Computed values

Crystal, Space group, Theory, Result
MoAl2, P6222, r²SCAN, theoretical density 5.46 g/cm³; energy above the convex hull of competing phases 186 meV per atom; cohesion energy 4.44 eV per atom; N(E_F) 0.64 per eV per atom
hexagonal Ce2Co3Ga, P63/mmc, r²SCAN, theoretical density 9.25 g/cm³; energy above the convex hull of competing phases 142 meV per atom; cohesion energy 4.35 eV per atom; N(E_F) 1.22 per eV per atom
orthorhombic BaTeS3, Pnma, r²SCAN, theoretical density 4.12 g/cm³; energy above the convex hull of competing phases -44 meV per atom; cohesion energy 3.70 eV per atom
trigonal NaZr27Bi18N18, P3m1, r²SCAN, theoretical density 8.26 g/cm³; cohesion energy 5.58 eV per atom; N(E_F) 0.342 per eV per atom